Computed values

compound  symmetry  case  functional  remark  γ_surf [J m⁻²]
ordered Ta0.5Nb0.5C(11-20) slab  P-6m2, No. 187  thickness t = 5.6 Å  PET-OMat-S (machine-learned potential)  -  1.86
MoPt(001) slab  Pmma, No. 51  thickness t = 9.8 Å  LDA  -  2.65
zinc-blende aluminium nitride(110) slab  -  thickness t = 9.3 Å  PBE  -  2.22
WMo  Cmmm  (010) surface, 11.1 Å film  RPBE  doubtful: it includes the strain energy of another functional's geometry  2.87